{"formula": "RuRh", "sg": "P-3m1", "xc": "DFT (PBEsol)", "bulk modulus [GPa]": 319}
{"formula": "GeSiC2", "sg": "R3m", "xc": "PET-OMAD-S+D3(BJ) (machine-learned potential)", "volume [Å³/atom]": 11}
{"formula": "B2 Ru1", "sg": "No. 70", "xc": "DFT (PBE)", "energy of formation [eV/atom]": -0.1}
{"formula": "S1 Zr1", "sg": "No. 129", "case": "+4.5% shear strain between [100] and [001]", "xc": "DFT (PBEsol)", "density of states within about 0.2 eV of the Fermi level [states/eV per atom]": 0.649, "Drude plasma energy (mean over directions) [eV]": 6.169, "resistivity times mean free path, ρλ (mean over directions) [10⁻¹⁶ Ω m²]": 8.536, "energy relative to the unstrained cell [meV/atom]": 3.566, "shear stress [GPa]": 1.611}
{"formula": "Al2 Ge2 La1", "sg": "No. 164", "case": "-1% uniaxial strain along [0001]", "xc": "MACE-MPA-0 (machine-learned potential)", "energy relative to the unstrained cell [meV/atom]": 0.432, "uniaxial stress, positive in tension [GPa]": -0.621}
{"formula": "cubic antiperovskite La3AlN", "xc": "PET-OMAD-S (machine-learned potential)", "bulk modulus [GPa]": 65}
{"formula": "Be1 Se1 Te1 Zn1", "sg": "No. 160", "xc": "MACE-MPA-0 (machine-learned potential)", "volume [Å³/atom]": 23}
{"formula": "As1 Cu1 Li2", "sg": "No. 194", "xc": "optB88-vdW", "volume [Å³/atom]": 15}
{"formula": "Li2O", "sg": "Fm-3m", "xc": "DFT (PBEsol)", "lattice constant a [Å]": 4.586, "density [g/cm³]": 2.058, "mean distance to the nearest neighbour [Å]": 1.986, "shortest distance from Li to its first shell of neighbours [Å]": 1.986, "longest distance from Li to its first shell of neighbours [Å]": 1.986, "experiment": "a = 4.628 Å (antifluorite), density = 2010 kg/m³, or 2.01 g/cm³ (298 K, theoretical density)"}
{"formula": "Cu1 Pt1", "sg": "No. 187", "xc": "EAM (force field)", "volume [Å³/atom]": 13}
{"formula": "Cu3In2GaO6", "sg": "C2/m", "xc": "DFT (PBEsol)", "mean electron mass [m_e]": 0.47}
{"formula": "C2 Si1 Ti1", "sg": "No. 115", "xc": "DFT (PBEsol)", "lattice constant a [Å]": 3.177, "lattice constant c [Å]": 4.607, "density [g/cm³]": 3.570, "mean distance to the nearest neighbour [Å]": 1.936, "shortest distance from C to its first shell of neighbours [Å]": 1.909, "longest distance from C to its first shell of neighbours [Å]": 2.018}